Simulation summary

GeO2 (space group C2/c) / DFT-PBE / mean electron mass: 0.48 m_e
GeSi$_2$N$_4$ (space group Pm) / PBE+D3 / mean electron mass: 0.56 m_e
VSeTe, two-dimensional (2D) nanosheet, uniaxial Δa/a$_0$ = +3%, with a the shortest lattice vector / DFT-PBEsol (remark: doubtful: the gap is so narrow that the bands may be inverted) / mean electron mass: 0.46 m_e
Bi5Sb3Se12 (space group Pm), +1.8% shear strain between [100] and [010] / r²SCAN+D3(BJ) / mean electron mass: 0.36 m_e
GeTi$_3$O$_8$ (space group R3m), ε$_{biax}$ = +2.4% in the (0001) plane / DFT-PBEsol / mean electron mass: 1.32 m_e
MgNi$_2$O$_3$ (space group P-3m1), ε$_{biax}$ = -3% in the (0001) plane / DFT-PBEsol (remark: doubtful: the gap is so narrow that the bands may be inverted) / mean electron mass: 1.01 m_e
HfSeS (space group P-3m1), ε$_{biax}$ = +3% in the (0001) plane / PBE+D3(BJ) / mean electron mass: 0.60 m_e
Bi3InS3Se3 (space group R3m) / DFT (LDA) / mean electron mass: 0.17 m_e